formula  space group  case  theory  remark  result  experimental value
rhombohedral KNaBr3  R-3c, No. 167  -  revPBE+D3(BJ)  doubtful: it includes the strain energy of another functional's geometry  E_f -1.42 eV/atom  -
tetragonal Fe2CoPd2  I4mm, No. 107  -  DFT-r2SCAN  -  DOS within ~0.2 eV of EF 0.581 states/eV per atom; spin polarization near the Fermi level -61.51 %; highest spin moment of any atom 3.341 μB  -
tetragonal LaSi2TaO8  I-4m2, No. 119  at 5 GPa  DFT-PBEsol  without LO-TO splitting  highest optical phonon frequency at Γ 1059 1/cm  -
rock-salt InN  Fm-3m  -  LDA+SOC  doubtful: the gap is so narrow that the bands may be crossed or inverted  calculated bandgap energy 0.06 eV  InN (phase not stated): band gap 0.7 eV (298 K, low doping, approximate)